| Compound | Symmetry | Case | Theory | Mean NN distance [Å] | Vertical distance between the film's topmost and bottommost nuclei [Å] | Shortest interatomic distance d_min [Å] |
|---|---|---|---|---|---|---|
| VTaC2 | R-3m | (10-10) surface, 5.3 Å film | DFT-PBE | 1.975 | 4.267 | 1.902 |